First-principles data

crystal, symmetry, functional, magnetic moment [μ_B/atom]
BaCa2, #164, r2SCAN, 0.02
barium platinate (BaPtO3), #185, HSE06, 0.00